Calculated properties

- Pb2SnS3 (Immm), +4.5% biaxial strain in the (001) plane, other dimensions held: WC strain energy per atom 38.91 meV/atom, mean biaxial stress (tension positive) 5.118 GPa
- Ge2Sn3SiN8 (Pm), -1.5% biaxial strain in the (100) plane: r²SCAN strain energy per atom 5.707 meV/atom, mean biaxial stress (tension positive) -4.027 GPa